Simulation summary

At the DD-PBE0 on HSE06 geometries level, Li on Zn's site next to N on O's site in InGaZnO4 (space group P2/m) (Ga and Zn ordered in rows, charge +3, spin 1/2, on the O site with 2 Ga and 2 Zn at a mean 1.99 Å, about C1 symmetry, nucleus: Zn with 4 O at 1.93 to 2.16 Å, 3.01 Å from the atom with the most spin) (remark: the isotropic part lacks core polarization) shows a ⁶⁷Zn Fermi contact parameter a of -1.18 MHz and an axial hyperfine parameter b(⁶⁷Zn) (where A∥ = a + 2b) of 0.28 MHz. According to DD-PBE0 on HSE06 geometries, the complex formed by indium substituting for zinc and a vacant zinc site in OZn (charge +1, spin 1, about Cs symmetry, nucleus: Zn with 4 O at 1.94 to 2.00 Å, 2.0 Å from the atom with the most spin, mean of 2 alike, the higher in isotropic coupling's size of 2 such) (remark: the isotropic part lacks core polarization) has a ⁶⁷Zn Fermi contact parameter a of -9.86 MHz and an axial hyperfine parameter b(⁶⁷Zn) (where A∥ = a + 2b) of -1.00 MHz.